Lu-doped tetragonal (P42/nmc) ZrO2 with Lu on 6.25% of cation sites and compensating vacancies on 1.56% of O sites, in-plane lattice fixed to the polar phase's (111) plane at -2% biaxial strain, most stable orientation of this phase, one Zr30Lu2O63 special quasirandom structure; r2SCAN+rVV10 (remark: not checked against measurements); calculated electronic band gap (counting any defect levels): 4.38 eV
B- and P-doped silica glass with B:P:Si = 3:2:14 (simulated as Si28B6P4O75), reaction B-O + H2 → B-H + H-O of one molecule with one B-O bond, at one 1.35 Å bond picked for a low transition state, with the attacked B bonded to 3 O, and the leaving O to 1 B and 1 Si at an angle of 134° to the bond, in the product; r2SCAN+rVV10 (remark: the glass is a bond-switching model; the attacked bond doesn't fully break); Bader effective charge of the B being attacked: 2.28 e; leaving O Bader charge: -1.54 e; net atomic charge of the molecule's attacking H from Bader analysis: -0.65 e; Bader charge of the transferred hydrogen: 0.69 e
GaAs, point defect Cu_i, charge state +1, free-carrier scattering neglected; r2SCAN + T-matrix and Boltzmann transport (remark: this method missed its lab check on dopants that give free carriers; the defect's scattering is probably a little low; rough, as an atom is too loosely held to be harmonic); lattice heat conductivity for 1 × 10¹⁷ defects per cubic centimetre at 300 K: 42.5 W/m-K; lattice thermal conductivity κL (300 K, 1e18 defects/cm³): 42.1 W/m-K; kL (300 K, defect conc. 1e19 cm⁻³): 39.2 W/m-K; lattice thermal conductivity κL (300 K, 1e20 defects/cm³): 27.1 W/m-K; 300 K lattice thermal conductivity at a defect density of 1E21 cm-3: 11.6 W/m-K
cubic BN, V_N, q = +3, defect density 1×10²⁰ cm⁻³, RTA at 300 K, without phonon-carrier scattering; PBEsol (partly with r2SCAN force constants) + T-matrix and Boltzmann transport (remark: the same calculation in r2SCAN missed its lab check on dopants that give free carriers; the defect's scattering is probably a little low; a lower structure may have been missed; this charge state may not be the stable one); vibrational frequency below which modes carry 50% of the phonon heat flux: 6.0 THz; mean free path below which phonons carry 50% of the heat: 440 nm
Si, B_Si–N_Si, charge 0, atom: N with 3 Si at 1.84 Å, part of the defect; PBEsol ΔSCF on r2SCAN geometries (remark: such values missed their lab check; one k-point can split like atoms by about 0.3 eV); N 1s core-level binding energy shift relative to substitutional N on the Si site in charge state -1: 0.58 eV
H-free amorphous silicon oxycarbide with 9 at.% C (Si42C10O64 model), reaction Si-O + H2O → Si-OH + H-O of one molecule with one Si-O bond, site selected as typical, Si–O distance 1.63 Å, first shell of 3 O and 1 C for the attacked Si and 2 Si for the leaving O, Si–O–Si = 139°; rev-vdW-DF2 on r2SCAN+rVV10 geometries (remark: the same calculation in r2SCAN+rVV10 missed its lab check on reaction energies; the glass is a bond-switching model; other bonds change too); reaction energy relative to the gas-phase molecule and the pristine glass (negative = exothermic): 0.42 eV
single Mo adatom at a close-packed step on Mo(110) with 50% Ni in the edge row, at every other site; transition-state theory on RPBE with PBEsol's prefactor (remark: the same calculation in r2SCAN+rVV10 missed its lab check on barriers; the adatom is metastable, as it's lower once it enters or rearranges the surface; the added element's arrangement is assumed); rate constant k(25 °C) per path for hops along the step's lower edge: 15 s⁻¹; rate constant k(100 °C) per path for hops along the step's lower edge: 2900 s⁻¹; rate constant k(250 °C) per path for hops along the step's lower edge: 1.1e+06 s⁻¹; rate constant k(400 °C) per path for hops along the step's lower edge: 3.2e+07 s⁻¹
bare Pt(111), reaction aniline → NHPh* + H* (by N-H scission), 1.07 nm² cell; RPBE//r2SCAN+rVV10 (remark: r2SCAN+rVV10 missed its lab check on barriers; its electronic state is in doubt); transition-state energy relative to the adsorbed state: 1.26 eV; transition-state energy relative to the separated reactants: 1.07 eV
O_i in a supercell of m-HfO2(010) between TiN(001) electrode slabs with an added 7.5 O per nm², site: outer electrode plane at interface 1, sheet concentration: 9.4×10¹³/cm²; LAK (remark: one site in one model; the defect moves or rebonds away from this site; includes a wider rearrangement of the stack; only its sign was checked against measurements); change in n-type Schottky barrier height, ΔSBH_n (positive with rising EWF): -0.01 eV
AlH2Cp adsorbed on Al-terminated γ-TiAl(110); detailed balance with unit sticking on rev-vdW-DF2 (remark: this method missed its lab check on binding energies; a bond is so stretched that an adsorbate may be little more than its pieces; some starts fell apart, so it may be short-lived); log10 of the rate constant for desorption in s⁻¹ at 200 °C: -5.5; log10 of the rate constant for desorption in s⁻¹ at 300 °C: -1.5; log10 of the rate constant for desorption in s⁻¹ at 400 °C: 1.3
Langmuir–Hinshelwood step cyclo[C(CC)CCHCHCHCH](a) + O(a) → cyclo[C(CC)CCCHCHCH](a) + OH(a) over Ru(10-15); r2SCAN+rVV10//rev-vdW-DF2 (remark: not checked against measurements); reaction energy for separately adsorbed reactants and products: 0.44 eV
amorphous Al2O3 with 7.2 OH per nm², reaction AlMe3 → AlMe2* + Me* (AlMe3 = trimethylaluminium) at a full inhibitor layer of (dimethylamino)trimethylsilane (bound by SiMe3(NMe2) + H* → SiC3H9* + C2H7N; 2.7 per nm²), 1.11 nm² cell, gas at 10 Pa; transition-state theory on HSE06-D3(BJ)//r2SCAN+rVV10 (remark: not checked against measurements; a higher saddle may lie on the way; no saddle was found; one patch of a glass that a learned potential made; the product can fall back, so it assumes a further step that takes 1 s; the products lie above the transition state; the slab has a lower form; with estimated vibrations); log10 of the net rate per site in s⁻¹ at 150 °C, ignoring competing reactions: -18.4; log10 of the net rate per site in s⁻¹ at 250 °C, ignoring competing reactions: -17.9; log10 of the net rate per site in s⁻¹ at 350 °C, ignoring competing reactions: -17.5
Pt3In7 [Im-3m], r2SCAN-relaxed structure; HSE; ⟨vF⟩: 10.6 ×10⁵ m/s
gaseous InH2(hmds), name: (bis(trimethylsilyl)amido)dihydridoindium; ωB97X-D3(BJ); ZPE: 6.580 eV
neutral V atom interacting with a neutral Ba atom in vacuum, collision treated classically, repulsive wall only, lowest state found, as a function of relative translational energy; scalar-relativistic CCSD(T) (remark: not checked against measurements; less sure, as one determinant describes the pair poorly); momentum-transfer cross section at 100 eV: 4.63 Å²; momentum-transfer cross section at 300 eV: 2.86 Å²; momentum-transfer cross section at 1000 eV: 1.49 Å²; momentum-transfer cross section at 3000 eV: 0.776 Å²
second transition state in the aqueous cleavage of the Si-O bond of Si(C(CH3)3)(OH)2-OSiH3 (a cluster model of a low-k film or a silane's monolayer) by OH⁻, 3 further explicit waters, etchant at 1 mol/L, associative path; at this point: Si-O breaks; ωB97M-V/SMD//B3LYP-D4; Wiberg bond order between the central Si and the leaving O: 0.27; IAO net charge q(Si) of the central atom: 1.74 e; partial charge on the leaving oxygen from intrinsic atomic orbital analysis: -1.04 e
hydroxylated m-ZrO2(-111) with 4.5 bridging OH/nm², reaction Zr(NMe2)4 → Zr(NMe2)3* + NMe2* (with further changes of bonds; Zr(NMe2)4 = tetrakis(dimethylamido)zirconium), lateral cell area 1.33 nm², under 10 Pa of gas; transition-state theory on HSE06-D3(BJ)//r2SCAN+rVV10 (remark: r2SCAN+rVV10 missed its lab check on sticking probabilities; a lower path may exist; includes a rearrangement of the surface; with estimated vibrations); base-10 logarithm of the unimolecular rate constant from the adsorbed state in s⁻¹ at 250 °C: 1.0
an O vacancy holding one H in amorphous In-Ga-Zn oxide (In:Ga:Zn = 1:2:1), charge -1, with H bonded to Ga at 1.60 Å, Zn at 1.96 Å, and 2.67 Å from the nearest O; r²SCAN (remark: a learned potential made the glass; this method's wavenumbers just missed their lab check); highest harmonic wavenumber of H: 1724 cm-1; Bader charge on H: -0.45 e
N at the coincidence interface of Ir(111) with Ti(0001), one solute atom per 1.02 nm², matched at 16:13 surface cells, rotated by 13.9°, Ti strained by 2.7% and 2.7%; r²SCAN (remark: not checked against measurements; an idealized interface, with no sites tried inside the Ti; the interface's composition is only metastable; a lower structure may exist); min E_seg vs. interstitial solute in bulk Ir (E_seg < 0: segregation favored): -5.04 eV
amorphous In-Ga oxide (In:Ga = 1:2), In atom (bonded to 6 O; 3.64 Å from the defect) at interstitial H (charge -1; as H on metal; nearest metals In at 1.8 Å, In at 2.0 Å, Ga at 2.8 Å, In at 3.0 Å and In at 3.6 Å); LAK on r2SCAN geometries (remark: such values missed their lab check, which had only other elements; a learned potential made the glass; usually not the lowest form at this charge; includes a lasting rearrangement of the glass); nuclear quadrupole interaction constant C_Q(¹¹⁵In): 150 MHz
C on Si's site near the interface of nitrided SiO2 on 4H-SiC(11-20), 0.9 Å into the 4H-SiC from interface 2, at a site bonded to 1 C + 2 N + 1 O; HSE (remark: one site in one model; shallow levels aren't counted); lowest-energy charge state throughout the 4H-SiC gap: 0.00 e
dehydrated amorphous SiO2 with strained, exposed Si sites and 1.4 free OH/nm², Cl atom (in ClF; bonded to F, and to O of the surface) of reacted ClF3 (split into ClFO (with O from the slab, with no bond to the surface) and 2 × F (on Si)), adsorbate coverage of 0.69 per nm²; PBEsol ΔSCF on r2SCAN+rVV10 geometries (remark: not checked against measurements; one small patch, and a learned potential made the glass; the surface is metastable, as it has a lower form; other products may be lower; less sure, as electrons probably drifted into a level that the hole pulls down); Cl 2p3/2 XPS peak shift in binding energy, referenced to Cl with 3 bonded F neighbours in ClF3 vapour: -2.33 eV
c-BAs, point defect V_B, total magnetic moment 2 μB for q = -1 and 1 μB for q = -2; HSE (remark: the spin is unsure; such values missed their lab check); reorganization energy in charge state -1, from the optimized geometry of charge state -2: 0.13 eV; mean number of phonons emitted (Huang–Rhys factor) on relaxing in charge state -1 from the charge -2 geometry: 6.9; effective phonon energy ħΩ in charge state -1, along the -1/-2 configuration coordinate: 19 meV; reorganization energy in charge state -2, from the optimized geometry of charge state -1: 0.13 eV; mean number of phonons emitted (Huang–Rhys factor) on relaxing in charge state -2 from the charge -1 geometry: 7.2; effective phonon energy ħΩ in charge state -2, along the -1/-2 configuration coordinate: 18 meV
β-Si3N4, Si_N–H_i, most favourable atomic arrangement for each defect charge; HSE (remark: the pair may not be bound; its two charges lie on unlike sites or axes; not checked against measurements); charge-state transition level (+2/0) referenced to the VBM: 1.77 eV; d(ET − EV)/dp, +2/0 level: -9 meV/GPa; pressure derivative of the (+2/0) level depth below the conduction-band minimum: 23 meV/GPa